First-principles data

## orthorhombic perovskite ZnGeO3, Li-for-Zn substitution
r²SCAN, against HSE06's band edges results
donor ionization energy ΔED from the conduction band edge: 3.40 eV
ionization energy of the deepest defect level, measured from the nearer band edge: 0.67 eV
EA − EV: 0.67 eV

## C6H12O (Pc), V on C's site
r²SCAN+rVV10, against HSE06's band edges results
donor ionization energy ΔED from the conduction band edge: 4.50 eV
EA − EV: 4.68 eV
ionization energy of the deepest defect level, measured from the nearer band edge: 2.66 eV
defect PL peak position: 3.70 eV
classical capture barrier: 4.28 eV

## ordered Cd0.5Zn0.5S (P-4m2, no. 115), Cu-for-Cd substitution
r²SCAN, against HSE06's band edges results
donor ionization energy ΔED from the conduction band edge: 2.26 eV
EA − EV: 1.14 eV
ionization energy of the deepest defect level, measured from the nearer band edge: 1.14 eV

## Ga3AlN4 (Pm), Co on Al's site
r²SCAN, against HSE06's band edges results
donor ionization energy ΔED from the conduction band edge: 2.90 eV
EA − EV: 1.95 eV
ionization energy of the deepest defect level, measured from the nearer band edge: 1.76 eV

## alpha-Mg2C3, Zn interstitial defect
r²SCAN, against HSE06's band edges results
donor ionization energy ΔED from the conduction band edge: 0.68 eV
ionization energy of the deepest defect level, measured from the nearer band edge: 1.06 eV

## monoclinic GeP (C2/m, no. 12), Cu interstitial defect
r²SCAN+rVV10, against HSE06's band edges results
donor ionization energy ΔED from the conduction band edge: 0.29 eV
ionization energy of the deepest defect level, measured from the nearer band edge: 0.29 eV

## CdZnSi2P4 (I-4), Cr on Si's site
r²SCAN, against HSE06's band edges results
donor ionization energy ΔED from the conduction band edge: 1.90 eV
EA − EV: 1.28 eV
ionization energy of the deepest defect level, measured from the nearer band edge: 0.85 eV
defect PL peak position: 1.05 eV
classical capture barrier: 1.22 eV

## kyanite (Al2SiO5), interstitial O
r²SCAN, against HSE06's band edges results
donor ionization energy ΔED from the conduction band edge: 6.37 eV
EA − EV: 3.90 eV
ionization energy of the deepest defect level, measured from the nearer band edge: 3.80 eV